Calculated properties

BiAg2LiRb3Sb [Pm] / MACE-MPA-0 (machine-learned potential) (remark: doubtful: it relaxed to a cell whose proportions differ from the given one's by over 8%) / mixing enthalpy with respect to Pm Rb3LiAg2Bi2 and Pm Rb3LiAg2Sb2: 0.410 meV per atom